trigonal Sr3O2Te (P-3m1, trigonal) by DFT-PBEsol => formation energy -2.24 eV/atom
beta-quartz silica by MACE-MPA-0+D3(BJ) (machine-learned potential) => formation energy -2.99 eV/atom [measured: SiO2 (cristobalite): formation enthalpy = -909.5 kJ/mol (298 K, marked uncertain)]
YLuTa2O8 (C2) by DFT-PBEsol => formation energy -3.34 eV/atom
tetragonal Cu4WO4 (I4/mmm, tetragonal) by DFT-r2SCAN (remark: doubtful: it includes the strain energy of another functional's geometry) => formation energy -0.86 eV/atom
trigonal Hf3SSe5 (P3m1, trigonal) by PBE+D3(BJ) => formation energy -1.40 eV/atom
rhombohedral YInGa2O6 (R3, rhombohedral) by DFT-PBEsol => formation energy -2.27 eV/atom
cubic Cs4SnPb3Br12 (Im-3m, cubic) by DFT (LDA) (remark: doubtful: it includes the strain energy of another functional's geometry) => formation energy -1.49 eV/atom
orthorhombic ZnCoF4 (Cmmm, orthorhombic) by DFT-PBEsol => formation energy -1.94 eV/atom
cubic Ge5C3 (P-43m, cubic) by DFT-PBE => formation energy 0.60 eV/atom
orthorhombic SrAl2ZrO6 (Imm2, orthorhombic) by DFT-PBE => formation energy -3.04 eV/atom
trigonal TaSi7C8 (P3m1, trigonal) by PET-OMAD-S (machine-learned potential) => formation energy -0.17 eV/atom
CuScO2 (P4/mmm) by PBE+D3(BJ) => formation energy -1.87 eV/atom
Fe2Co5 (I4/mmm) by DFT (LDA) (remark: doubtful) => formation energy 0.02 eV/atom
In4S3Se3 (R32) by DFT (LDA) (remark: doubtful: it includes the strain energy of another functional's geometry) => formation energy -0.59 eV/atom
cubic Na3CuBr4 (P-43m, cubic) by MACE-MPA-0 (machine-learned potential) => formation energy -1.31 eV/atom
monoclinic Zr6C5 (C2/m, monoclinic) by rSCAN (remark: doubtful: it includes the strain energy of another functional's geometry) => formation energy -1.04 eV/atom
NaBCl4 (Cmcm) by PET-MAD-S 1.6 (machine-learned potential) => formation energy -1.43 eV/atom
orthorhombic ZrTaSi2 (Amm2, orthorhombic) by PET-OMAD-S (machine-learned potential) => formation energy -0.46 eV/atom
trigonal Ge2Si9C (P3m1, trigonal) by r2SCAN+rVV10 (remark: doubtful: it includes the strain energy of another functional's geometry) => formation energy 0.18 eV/atom
monoclinic Cs2SiS4 (C2/m, monoclinic) by DFT-PBE => formation energy -1.13 eV/atom
tetragonal SrSnBr4 (P4/nmm, tetragonal) by rev-vdW-DF2 => formation energy -1.58 eV/atom
tetragonal Bi2ScAlO6 (P4/mmm, tetragonal) by DFT-PBEsol (remark: doubtful: it includes the strain energy of another functional's geometry) => formation energy -2.04 eV/atom
Cd2SeS (F-43m) by DFT-PBE => formation energy -0.62 eV/atom
cubic Ti6Co7Ga16 (Fm-3m, cubic) by DFT-PBE => formation energy -0.37 eV/atom
double perovskite Cs2AgInBr6 (Fm-3m) by r2SCAN+D3(BJ)+SOC => formation energy -1.54 eV/atom
monoclinic Ga2NbSbO8 (Cm, monoclinic) by r2SCAN+D3(BJ) (remark: doubtful: it includes the strain energy of another functional's geometry) => formation energy -2.13 eV/atom
Zr2MoN3 (P-3m1) by DFT-PBEsol (remark: doubtful: it includes the strain energy of another functional's geometry) => formation energy -1.61 eV/atom
trigonal zinc sulfide (P3m1, trigonal) by DFT-PBE => formation energy -0.80 eV/atom [measured: ZnS (F-43m): formation enthalpy = -205.98 kJ/mol (298 K, more stable of two crystalline forms)]
HfNbCN (R3m) by DFT-PBEsol => formation energy -1.27 eV/atom
tetragonal ZrAlC2 (P4/mmm, tetragonal) by TPSS => formation energy -0.13 eV/atom
In5AlP6 (P-4m2) by PET-OMAD-S (machine-learned potential) => formation energy -0.26 eV/atom
monoclinic In3AlGaN2P3 (Cm, monoclinic) by DFT (LDA) (remark: doubtful: it includes the strain energy of another functional's geometry) => formation energy -0.36 eV/atom